| Crystal | Space group | Functional | Bulk modulus [GPa] |
|---|---|---|---|
| Rb$_{2}$KTlI$_{4}$ (rubidium potassium thallium iodide) | P2/m | PET-MAD-S 1.6 (machine-learned potential) | 12 |